Calculated properties

Formula, Symmetry, System, Theory, Remark, Result
NbSi₆C₇, "R3m, rhombohedral", -, rev-vdW-DF2, -, density of states within about 0.4 eV of the Fermi energy 0.174 states/eV per atom
W₂TaN₃, "R32, rhombohedral", "neutral Ta vacancy, supercell size: 24 atoms", r2SCAN+rVV10, -, density of states within about 0.4 eV of the Fermi energy 0.305 states/eV per atom
Ti3Co3Ge2Si, P3, "neutral Ge vacancy (next to 3 Co and 6 Ti), 27-atom cell", rev-vdW-DF2, -, density of states within about 0.4 eV of the Fermi energy 0.703 states/eV per atom
LaSr₃Si₈, "R32, rhombohedral", -, DFT (r2SCAN), doubtful, density of states within about 0.4 eV of the Fermi energy 0.329 states/eV per atom
fluorite-type PtAl2, Fm-3m, "Si substituting for Al, 1 in 16", DFT-PBEsol, -, density of states within about 0.4 eV of the Fermi energy 0.381 states/eV per atom
Co2PtPdSi2, P-4m2, "In substituting for Pd, 1 in 4", DFT-PBE, -, density of states within about 0.4 eV of the Fermi energy 0.405 states/eV per atom
NbW, Pm-3m, -, AM05, -, "density of states within about 0.4 eV of the Fermi energy 0.651 states/eV per atom; mixing enthalpy (reference states: Nb and W, both in space group Im-3m) -44.07 meV atom⁻¹"
ordered Li₂AuSi₀.₅Sn₀.₅, "R3m, rhombohedral", "neutral Sn vacancy, supercell size: 32 atoms", AM05, -, density of states within about 0.4 eV of the Fermi energy 0.271 states/eV per atom
ordered In₀.₅Al₀.₅, "Pm, monoclinic", -, DFT-PBEsol, -, density of states within about 0.4 eV of the Fermi energy 0.415 states/eV per atom
tetragonal CrB, -, "(110) slab, thickness t = 6.1 Å", DFT (LDA), -, density of states within about 0.4 eV of the Fermi energy 0.697 states/eV per atom
Pb₂Pd, "I4/mcm, tetragonal", -, DFT-PBE, -, density of states within about 0.4 eV of the Fermi energy 0.475 states/eV per atom
Ta2NbWO8, Pmmm, -, DFT (LDA), -, density of states within about 0.4 eV of the Fermi energy 0.420 states/eV per atom
SnLa₃, "Pm-3m, cubic", "Sn-site Cd, substitution level 1/8", DFT-PBE, -, density of states within about 0.4 eV of the Fermi energy 1.203 states/eV per atom
WNbS₂Se₂, "Pm, monoclinic", "S-site P (site 1 of 4), x_P = 25%", r2SCAN+rVV10, "doubtful: the cells may differ in a second way, such as a distortion that only some of them made, so their differences needn't come from the stated change", density of states within about 0.4 eV of the Fermi energy 0.452 states/eV per atom
IrPdSi2, Pmm2, "Ga substituting for Si (site 4 of 6), 16.7% Ga", DFT-PBEsol, -, density of states within about 0.4 eV of the Fermi energy 0.317 states/eV per atom
Sn₆Ge₃Si₅, "Cm, monoclinic", -, DFT-PBEsol, -, density of states within about 0.4 eV of the Fermi energy 0.108 states/eV per atom
HfPtSe4, P-3m1, "La substituting for Pt, 1 in 4", r2SCAN+D3(BJ), doubtful, density of states within about 0.4 eV of the Fermi energy 0.189 states/eV per atom
Mo₃SnW₄S₁₆, "P-6m2, hexagonal", -, PBE+D3(BJ), -, "density of states within about 0.4 eV of the Fermi energy 0.235 states/eV per atom; E_mix (ref. WMoS₄ and WSnS₄, both P-6m2) 94.72 meV atom⁻¹"
MoTiS₂Te₂, "P3m1, trigonal", "Ti-site In, substitution level 1/4", rev-vdW-DF2, -, density of states within about 0.4 eV of the Fermi energy 0.369 states/eV per atom
GaIn₃Br₃, "Pm-3m, cubic", "Ga-site Sn, substitution level 1/4", AM05, doubtful, density of states within about 0.4 eV of the Fermi energy 0.275 states/eV per atom
Pt, "Fm-3m, cubic", "neutral O at an interstitial site, supercell size: 27 atoms", DFT (LDA), -, density of states within about 0.4 eV of the Fermi energy 1.382 states/eV per atom
Al₂V₃TiC₂, "P3m1, trigonal", "neutral Al-on-Ti antisite defect, supercell size: 32 atoms", r2SCAN+rVV10, -, density of states within about 0.4 eV of the Fermi energy 0.468 states/eV per atom
Nb₄CN₃, "Pm-3m, cubic", -, DFT-PBEsol, -, density of states within about 0.4 eV of the Fermi energy 0.464 states/eV per atom; Voigt–Reuss–Hill shear modulus 178.8 GPa; modulus of elasticity (Hill average) 454.8 GPa; maximum zone-centre phonon frequency ω_max of the modelled cell 579.4 cm^-1
TiZrHfN₃, "P3m1, trigonal", -, DFT-PBEsol, -, density of states within about 0.4 eV of the Fermi energy 0.340 states/eV per atom